DFT results

When an O atom (bonded to 2 In and 1 Ga at 1.88 to 2.11 Å) in InGaZnO4 in a low-density amorphous state at 4.75 g/cm³ (pristine structure from quench run 7) is calculated with HSE06 on r2SCAN geometries (remark: such values missed their lab check; a learned potential made the glass), the ¹⁷O quadrupolar coupling constant C_Q is 5.58 MHz.